transition-state theory on HSE06-D3(BJ)//r2SCAN+rVV10 gives the reaction Mo(PhEt)2 → Mo(PhEt)* + PhEt (Mo(PhEt)2 = bis(ethylbenzene)molybdenum) on amorphous WO3 with 4.1 OH/nm² (model of the native oxide on W) (cell footprint 1.46 nm², gas pressure set to 10 Pa) (remark: r2SCAN+rVV10 missed its lab check on sticking probabilities; a lower path may exist; an electron probably moves on adsorption; an upper limit; from a constrained structure, not a true saddle; its electronic state is in doubt; one patch of a glass that a learned potential made; the adsorbed molecule is an ion; with estimated vibrations) an Arrhenius activation energy of the reaction from the adsorbed state at 250 °C of 0.92 eV and a decadic logarithm of the rate coefficient in s⁻¹ for reaction out of the adsorbed state at 250 °C of 2.2.